DFT results

At the PBEsol on HSE06 geometries level, Ga on the Si site complexed with vanadium on the Si site in 4H-silicon carbide [P6_3mc] (4H polytype, charge -1, spin 1/2, on the hexagonal site of Si and the quasi-cubic site of Si, about Cs symmetry, nucleus: C with 2 Si at 1.84 Å, 1 V at 1.92 Å and 1 Ga at 2.02 Å, 1.92 Å from the atom with the most spin) shows a carbon-13 contact hyperfine coupling of -18.0 MHz, an axial component b of the carbon-13 hyperfine tensor (A∥ = a + 2b) of -1.96 MHz and a net unpaired spin inside the atomic Voronoi polyhedron of -0.014 electrons.